polar orthorhombic (Pca21) HfO2 with Gd on 6.25% of the cation sites and compensating vacancies on 1.56% of the O sites ((111) film at +1% biaxial strain, one quasi-random Hf30Gd2O63 cell, uniform polarization reversal with oxygen crossing the cation planes, through Pbcm) was studied in PBEsol (remark: not checked against measurements), where its energy barrier for polarization reversal equals 165.0 meV per formula unit, its energy difference between the reversed and initial states at fixed dopant positions equals 0.5 meV per formula unit and its half the switched polarization along c equals 68.1 μC/cm².
the gas-phase dissociative electron attachment e⁻ + NiCl2(tmeda) → NiCl(tmeda) + Cl⁻ (tmeda: tetramethylethylenediamine) was studied in ωB97M-V//ωB97X-D3(BJ) (remark: not checked against measurements), where its thermodynamic threshold (T = 0 K) equals 0.11 eV.
Within PBEsol on HSE06 geometries, the Si_N-Hf_Si associate in beta-Si3N4 in P63/m (charge 0, spin 1/2, on the N site with 3 Si at a mean 1.74 Å, about C1 symmetry, nucleus: Si with 3 N at 1.71 to 1.88 Å and 1 Si at 2.34 Å, 2.34 Å from the atom with the most spin) is found to have a net unpaired spin inside the atomic Voronoi polyhedron of 0.087 electrons.
Within LDA, a (110) superlattice of rock-salt MgO and ZnO (1 and 1 cation planes in turn, stress-free, space group P4/mmm, pseudocubic axes a ≤ b) (remark: not checked against measurements) is found to have a lattice parameter a of 4.194 angstrom, a lattice constant b of 4.194 angstrom, a c of 4.186 angstrom and a formula-unit volume of 18.41 Å³.